crystal & space group & case & theory & remark & substitution energy [eV] \\
\hline
WTa3S7Se & Cm, no. 8 & Cl on the S site (Cl_S) (site 2 of 7), sublattice concentration 1/21 & HSE06+D3(BJ) & - & -0.5 \\
L12 PdCu3 & Pm-3m & Bi substituting for Pd, 1 in 8 & DFT (PBEsol) & - & 1.3 \\
stannite SnHgCu2Te4 & - & Pd on the Hg site (Pd_Hg), sublattice concentration 1/4 & hybrid DFT (HSE06) & - & 0.6 \\
layered hexagonal MoMgN2 & - & Pd on the Mg site (Pd_Mg), sublattice concentration 1/8 & r2SCAN+rVV10 & - & 5.5 \\
Hf3N2O3 & Cmc2_1, no. 36 & P on the N site (P_N) (3-fold site), sublattice concentration 1/8 & DFT (r2SCAN) & doubtful & 2.8 \\
wurtz-stannite Cu2MgSiSe4 & - & In on the Si site (In_Si), sublattice concentration 1/4 & DFT (LDA) & doubtful: it includes the strain energy of another functional's geometry & 0.3 \\
Al2Sc & P6_3/mmc, no. 194 & Y on the Sc site (Y_Sc), sublattice concentration 1/12 & DFT (LDA) & doubtful: it includes the strain energy of another functional's geometry & -0.1 \\
zinc oxalate (ZnC2O4) & P2_1/c, no. 14 & Hg on the Zn site (Hg_Zn), sublattice concentration 1/6 & rVV10 & - & 2.8 \\
D022 VAl3 & I4/mmm & Zn substituting for V, 1 in 9 & DFT (r2SCAN) & - & 2.5 \\
Mo3NbS2Se6 & P-6m2, no. 187 & Te on the Se site (Te_Se) (site 3 of 3), sublattice concentration 1/18 & PET-MAD-S 1.6 (machine-learned potential) & doubtful: it includes the strain energy of another functional's geometry & 0.7 \\
Cu6Ni5Rh & P2/m, no. 10 & Al on the Ni site (Al_Ni) (next to 8 Cu and 4 Ni), sublattice concentration 1/10 & DFT (r2SCAN) & - & -1.6 \\
KCNSe & P2_1/c, no. 14 & Na on the K site (Na_K), sublattice concentration 1/8 & PET-OMAD-S (machine-learned potential) & - & 0.4 \\
AlCo2Ta & Fm-3m, no. 225 & Nb on the Al site (Nb_Al), sublattice concentration 1/8 & DFT (r2SCAN) & - & 1.9 \\
iron(II,III) oxide (Fe3O4) & Amm2, no. 38 & Pb on the Fe site (Pb_Fe) (site 2 of 2), sublattice concentration 1/18 & DFT (r2SCAN) & - & 2.8 \\
CdLiPSe4 & I-4, no. 82 & Mg on the Li site (Mg_Li), sublattice concentration 1/5 & optB88-vdW & doubtful: it includes the strain energy of another functional's geometry & 0.7 \\
HgAg2SiS4 & Pmn2_1, no. 31 & Sb on the Hg site (Sb_Hg), sublattice concentration 1/4 & r2SCAN+D3(BJ)-ATM & - & 1.2 \\
RuAl2 & Fddd & Pb substituting for Al, 1 in 32 & DFT (PBEsol) & - & 3.2 \\
hexagonal magnesium boron nitride & - & Pt on the Mg site (Pt_Mg) (3-fold site), sublattice concentration 1/24 & DFT (r2SCAN) & - & 4.2 \\
HfCaK2Se4 & P2/m, no. 10 & Sr on the K site (Sr_K) (site 2 of 2), sublattice concentration 1/8 & DFT (r2SCAN) & - & -1.2 \\
La2AgSi3 & Fmmm & Y substituting for La (next to 4 Ag and 8 Si), 1 in 8 & DFT (PBEsol) & - & 0.2 \\
ordered Hg0.6Zn0.4Se & Cm, no. 8 & Cd on the Hg site (Cd_Hg) (site 2 of 3), sublattice concentration 1/9 & DFT (r2SCAN) & - & -1.0 \\
VInSe2 & P-6m2, no. 187 & Zn on the In site (Zn_In), sublattice concentration 1/9 & r2SCAN+SOC & doubtful: it includes the strain energy of another functional's geometry & 0.7 \\
AlGa2In3N6 & R3, no. 146 & Pb on the Ga site (Pb_Ga) (site 1 of 2), sublattice concentration 1/4 & hybrid DFT (HSE06) & doubtful: it includes the strain energy of another functional's geometry & 3.1 \\
Pt3ZrS3Se5 & Pm, no. 6 & P on the S site (P_S) (next to 2 Pt and 1 Zr), sublattice concentration 1/6 & rVV10 & - & 1.3 \\